Simulation summary

formula  space group  case  functional  result
ordered MgSiAs1.5P0.5  C2  at 600 kelvin  DFT (r2SCAN)  cubic forces at classical thermal displacements percent of harmonic 24; four phonon percent of heat carrying phonons scattering 14; tunnelling percent of conductivity 1
BaAsF5  P-1  -  DFT (r2SCAN)  rms displacement along one axis at 298 K (Ba) 0.114 Å; rms displacement along one axis at 298 K (As) 0.116 Å; rms displacement along one axis at 298 K (F) 0.152 Å
Ba2OBr2  Ibam  at 300 K  r2SCAN+rVV10  cubic forces at classical thermal displacements percent of harmonic 21; four phonon percent of heat carrying phonons scattering 12; tunnelling percent of conductivity 12
fergusonite ErNbO4  -  -  DFT (r2SCAN)  mean on site force constant (Er) 219 N/m; mean on site force constant (Nb) 599 N/m; mean on site force constant (O) 228 N/m